Simulation summary

| formula | symmetry | method | calculated band gap in the presence of spin-orbit coupling [eV] |
|---|---|---|---|
| Li4CrSbPo2O12 | P1 | DFT-HSE06 | 0.99 |
| HfTe2 | R-3m | DFT-HSE06 | 0.00 |